formula & symmetry & case & method & remark & formation energy [eV] \\
\hline
tetragonal CdZn2Se3 & I-4m2, No. 119 & neutral missing Cd atom, 30-atom supercell, elemental reference states & PET-MAD-S 1.6 (machine-learned potential) & - & 3.2 \\
orthorhombic CaInClBr2 & Cmcm, No. 63 & neutral missing Cl atom, 30-atom supercell, elemental reference states & PET-OMat-S (machine-learned potential) & doubtful: it includes the strain energy of another functional's geometry & 3.9 \\
hexagonal MgRh6Si4 & P-6m2, No. 187 & neutral Si on the Rh site (5-fold site), 33-atom supercell, elemental reference states & DFT-r2SCAN & - & 1.5 \\
tetragonal ordered Ga0.25Al0.75As & I-42m, No. 121 & neutral missing Al atom (site 2 of 2), 32-atom supercell, elemental reference states & AM05 & doubtful: it includes the strain energy of another functional's geometry & 3.7 \\